DFT results

Formula	Space group	Functional	Result
Sc2Fe3Ir	P63/mmc	DFT (r2SCAN)	states at Fermi level with spin-orbit coupling 0.54 per eV per atom; cohesive energy with spin-orbit coupling 5.14 eV/atom
Gd2HfO5	Cmcm	DFT (r2SCAN)	elastic constant (C44) 58.4 GPa; elastic constant (C55) 60.8 GPa; elastic constant (C66) 12.0 GPa
PbCuCo2F8	Cmmm	r2SCAN+U	field gradient Vzz (Pb) 14.7 ×10²¹ V/m²; field gradient's asymmetry (Pb) 0.73; field gradient Vzz (Cu) -24.8 ×10²¹ V/m²; field gradient's asymmetry (Cu) 0.07; quadrupole coupling size (Cu) 132 MHz; highest NQR line (Cu) 65.9 MHz
BaMnSn2Br8	P-1	hybrid DFT (HSE06)	calculated least direct gap 3.73 eV; calculated band gap with spin-orbit coupling 3.60 eV